We ran GGA-PBEsol on AlTiIn2SbAs3 (#8) and found that its mean distance from the Ti site to its 4 nearest neighbours is 2.555 Å.